Computed values

monoclinic BaPb₂Sn₂Sr [P2/m, No. 10] by r2SCAN+rVV10 => ΔE_f -0.61 eV/atom